Computed values

| crystal | system | method | remark | result |
|---|---|---|---|---|
| Si(001)-(2×1) surface covered with adsorbed hydrogen | band of the scissor of SiH2 bonded to two Si (2 modes per cell) at the reacting site before the step H* + H* → H2(g) (with both atoms from the first of two neighbouring top atoms that aren't dimerised (SiH-H and SiH-H); each site atom also has an outer H), 2.4 nm² cell | r2SCAN+rVV10 | not checked against measurements; this method's intensities are noisy on Si and Ge, and weak ones by twofold or more | surface-normal component of the infrared intensity per cell 25 km/mol |
| alpha-cristobalite SiO$_{2}$ (101) surface carrying 4.9 × 10¹⁴ single silanols/cm² | band of the antisymmetric deformation of CH3 bonded to C (mixed with the antisymmetric deformation of CH3 bonded to O; 2 modes per cell) at the reacting site after the step O-H* + Si(nPr)(OMe)3 → O-Si(nPr)(OMe)2* + MeOH, 1.6 nm² cell | PBEsol | not checked against measurements; the product may have lower forms; rough, from few k-points | IR intensity per cell summed over both in-plane directions 16 km/mol |